First-principles data

revPBE+D3 predicts that ZnCd3Te2Se2 (Cmm2) (+1.5% uniaxial strain along [010]) has a hole effective mass (harmonic mean over directions) of 0.192 mₑ.

PBE gives TaLi2PO6 (R-3) a hole effective mass (harmonic mean over directions) of 2.610 mₑ, a G_Hill of 125.0 GPa, a Hill-averaged Young's modulus of 306.0 GPa, a c11 of 343.0 GPa and a c12 of 57.35 GPa.

WC predicts that PdK2C2 (P-3m1) (-2.25% biaxial strain in the (10-10) plane) (remark: doubtful) has a hole effective mass (harmonic mean over directions) of 0.652 mₑ.

vdW-DF-cx predicts that Al5InN6 (Cm) (-1.2% biaxial strain in the (100) plane) (remark: doubtful) has a hole effective mass (harmonic mean over directions) of 0.929 mₑ.